crystal & symmetry & system & theory & remark & orientationally averaged effective hole mass (harmonic average) [m_0] \\
\hline
CuTeBiSe & R3m & - & mBEEF & - & 0.328 \\
Ga5Al3TeSe7 & P3m1 & -2.25% biaxial strain in the (0001) plane & DFT (LDA) & doubtful: the gap is so narrow that the bands may be inverted & 0.254 \\